When TiMoN (F222) is calculated with DFT (PBE), the length of lattice vector a is 6.005 Å, the b lattice parameter is 6.006 Å, the c-axis length is 8.023 Å, the density ρ is 7.246 g/cc and the mean NN distance is 2.083 Å.

We ran SevenNet-l3i5 (machine-learned potential) on ScLaLuAlO6 (R3) and found that its G_VRH is 77.48 GPa, its E_VRH is 198.0 GPa, its C11 is 297.6 GPa, its C12 is 133.3 GPa, its C13 is 80.87 GPa and its C33 is 198.1 GPa.

We ran DFT (PBE) on HfVCN (R3m) and found that its volume per atom is 11 Å3/atom.

We ran DFT (r2SCAN) on In5Al3N8 (C2/m) and found that its length of lattice vector a is 10.95 Å, its b lattice parameter is 6.292 Å, its c-axis length is 5.431 Å, its density ρ is 7.214 g/cc, its mean NN distance is 2.163 Å and its cell angle beta (conventional cell) is 109.3 degrees.

When VNbO4 (Pc) (biaxially strained by +0.8% in the (001) plane) is calculated with DFT (r2SCAN), the net magnetization is 0.3 μB/atom.

We ran rev-vdW-DF2 on 1T-TaSe2 (+2% biaxial strain in (0001), no Poisson relaxation) and found that its lowest zone-centre optic mode frequency (negative when imaginary) is 141.5 cm-1.

We ran hybrid DFT (HSE06) on BeCdNBr (P3m1) (pressure: 5 GPa) and found that its computed bandgap is 1.7 eV.

We ran DFT (LDA) on a sheet of Bi4S3Te3 (ε_yy = +3%, other strain components zero, y in-plane and ⊥ shortest lattice vector) and found that its computed bandgap is 0.8 eV.

When InAlP2 (R3m) (pressure: 8 GPa) is calculated with DFT (PBEsol), the volume per atom is 21 Å3/atom.

When Sc2YN3 (I4/mmm) is calculated with PET-MAD-S 1.6 (machine-learned potential), the ΔH_f is -2.1 eV atom⁻¹.

We ran DFT (PBE) on W2NiAl5 (P4/mmm) and found that its net magnetization is 0.0 μB/atom.

We ran PET-OMAD-S (machine-learned potential) on ScIn2N3 (P3m1) and found that its G_VRH is 46.82 GPa, its E_VRH is 125.9 GPa, its C11 is 216.2 GPa, its C12 is 104.0 GPa, its C13 is 87.53 GPa and its C33 is 222.6 GPa.

We ran mBJ on CdZnS2 (P-4m2) (+2.25% biaxial strain in (001), no Poisson relaxation) and found that its computed lowest direct band-gap energy E_dir is 2.944 eV.

When WMoN2 (P6_3/mmc) (+2% uniaxial deformation along [1-100]) is calculated with DFT (PBEsol), the density of states within about 0.2 eV of the Fermi energy is 0.360 states/eV per atom and the stress along the uniaxial loading direction (positive for tension) is 9.967 GPa.

When delta3-MoN (biaxially strained by -0.5% in the (0001) plane) is calculated with MACE-MPA-0 (machine-learned potential) (remark: doubtful), the strain energy E_s is 0.955 meV per atom and the mean in-plane stress (negative in compression) is -3.548 GPa.

We ran DFT (PBEsol) on InAlN2 (I-42d) and found that its lowest zone-centre optic mode frequency (negative when imaginary) is 146.0 cm-1, its mean high-frequency relative permittivity is 6.176 and its direction-averaged n(0) is 2.485.